DFT results

ordered Ge₁.₅Si₁.₅N₄ (P6̄, No. 174), +1% (0001) biaxial strain
functional: PBE
remark: without LO-TO splitting
maximum zone-center phonon frequency (no LO-TO splitting): 940 1/cm

Ru4GeSi3 (R3)
functional: PET-OMat-S (machine-learned potential)
remark: without LO-TO splitting
maximum zone-center phonon frequency (no LO-TO splitting): 420 1/cm

Na3As (P63/mmc)
functional: MACE-MPA-0 (machine-learned potential)
remark: without LO-TO splitting
maximum zone-center phonon frequency (no LO-TO splitting): 206 1/cm

Al₃Co (Pm3̄m, No. 221)
functional: PBEsol
remark: without LO-TO splitting
maximum zone-center phonon frequency (no LO-TO splitting): 407 1/cm

Cs₆OI₄ (R3̄c, No. 167)
functional: PBE
remark: without LO-TO splitting
maximum zone-center phonon frequency (no LO-TO splitting): 191 1/cm

antifluorite Na2S (Fm-3m), +1.6% biaxial strain in the (001) plane, other dimensions held
functional: LDA
remark: without LO-TO splitting
maximum zone-center phonon frequency (no LO-TO splitting): 207 1/cm

anti-CdI2-type CTa₂
functional: r2SCAN
remark: without LO-TO splitting
maximum zone-center phonon frequency (no LO-TO splitting): 650 1/cm

molybdenum(IV) selenide, ultrathin sheet, in-plane uniaxial ε = +1.2%, ⊥ shortest lattice translation
functional: LDA
remark: without LO-TO splitting
maximum zone-center phonon frequency (no LO-TO splitting): 358 1/cm

Ti3VSi2Ge2 (Pmmm)
functional: PET-OMAD-S (machine-learned potential)
remark: without LO-TO splitting
maximum zone-center phonon frequency (no LO-TO splitting): 392 1/cm

CuAl (P-6m2), -2.25% uniaxial strain along [0001]
functional: r2SCAN
remark: without LO-TO splitting
maximum zone-center phonon frequency (no LO-TO splitting): 339 1/cm

ZnGa6SiN8 (P-42m)
functional: GFN1-xTB (tight binding)
remark: without LO-TO splitting
maximum zone-center phonon frequency (no LO-TO splitting): 650 1/cm

AlCuRuCo (I4̄m2, No. 119)
functional: SevenNet-l3i5 (machine-learned potential)
remark: doubtful: it relaxed to a cell whose proportions differ from the given one's by over 8%; without LO-TO splitting
maximum zone-center phonon frequency (no LO-TO splitting): 293 1/cm